Calculated properties

Crystal & System & Method & Remark & Result \\
\hline
amorphous indium gallium zinc oxide with an atomic ratio of In:Ga:Zn = 5:1:6 & In atom (neighbours O at 2.11, 2.14, 2.16, 2.20, 2.26 and 2.28 Å; nearest metal Zn at 2.90 Å; 5.02 Å from the defect) at an O vacancy (charge +1; the missing O was bonded to 1 In, 1 Ga and 1 Zn; nearest metals Zn at 1.7 Å, Ga at 1.9 Å, In at 2.7 Å, Zn at 3.3 Å and Zn at 3.3 Å) & HSE06 on r2SCAN geometries & a learned potential made the glass; it may ionize in a larger cell; this form is never the stable one in HSE06 & net s spin on the atom (in its PAW sphere) 0.003 electrons; net p spin on the atom (in its PAW sphere) 0.003 electrons; net d spin on the atom (in its PAW sphere) 0.001 electrons \\
non-crystalline Ga-Zn oxide of metal composition Ga:Zn = 1:2 & Zn atom (neighbours O at 1.93, 1.95, 2.00 and 2.09 Å; nearest metal Zn at 2.91 Å; 2.7 Å from the defect) at interstitial H (charge 0; as H on metal; nearest metals Zn at 1.6 Å, Zn at 1.7 Å, Ga at 2.6 Å, Zn at 2.7 Å and Zn at 2.9 Å) & HSE06 on r2SCAN geometries & a learned potential made the glass; the structure isn't a minimum in HSE06; this form is never the stable one in HSE06 & net s spin on the atom (in its PAW sphere) -0.003 electrons; net p spin on the atom (in its PAW sphere) -0.004 electrons; net d spin on the atom (in its PAW sphere) 0.005 electrons \\
amorphous indium gallium zinc oxide with an atomic ratio of In:Ga:Zn = 2:3:1 & In atom (neighbours O at 2.06, 2.10, 2.20, 2.20, 2.45 and 2.48 Å; nearest metal Ga at 3.01 Å; 5.13 Å from the defect) at an O vacancy (charge +1; the missing O was bonded to 1 In and 2 Ga; nearest metals Ga at 1.8 Å, In at 2.3 Å, Ga at 2.6 Å, Ga at 3.4 Å and Ga at 3.8 Å) & LAK on r2SCAN geometries & a learned potential made the glass; this form is never the stable one in HSE06 & net s spin on the atom (in its PAW sphere) 0.002 electrons; net p spin on the atom (in its PAW sphere) 0.001 electrons; net d spin on the atom (in its PAW sphere) 0.001 electrons \\
glassy Ga$_{2}$O$_{3}$ & O atom (neighbours Ga at 1.86 Å (which has 3 O), Ga at 1.93 Å (5 O), Ga at 1.95 Å (6 O); 2.8 Å from the defect) at an O vacancy holding one H (charge 0; as H on metal; the missing O was bonded to 3 Ga; nearest metals Ga at 1.7 Å, Ga at 1.8 Å, Ga at 1.9 Å, Ga at 3.3 Å and Ga at 3.3 Å) & LAK on r2SCAN geometries & a learned potential made the glass; this form is never the stable one in HSE06 & net s spin on the atom (in its PAW sphere) 0.008 electrons; net p spin on the atom (in its PAW sphere) 0.073 electrons \\